DFT results

hybrid DFT (HSE06) predicts that a (101̄2) slab of Ba₂CaTe₃ in P3̄m1, no. 164 (top layer Ba₂CaTe₃, then Ba₂CaTe₃, from the bulk band edges) has an E_vac − E_VBM of 4.76 eV.